Ge2HfO8Sn (No. 35) | PET-MAD-S 1.6 (machine-learned potential) | G_VRH 119.3 GPa | Young's modulus (Voigt–Reuss–Hill average) 303.9 GPa | Poisson's ratio (Hill) 0.273 | polycrystalline longitudinal sound velocity 7.228 km/s | vt (polycrystal) 4.037 km/s | θD from elastic constants 605.7 K
SnZn2Zr2 (No. 65) | PET-OMat-S (machine-learned potential) | G_VRH 38.81 GPa | Young's modulus (Voigt–Reuss–Hill average) 102.8 GPa | Poisson's ratio (Hill) 0.324 | polycrystalline longitudinal sound velocity 4.472 km/s | vt (polycrystal) 2.280 km/s | θD from elastic constants 284.0 K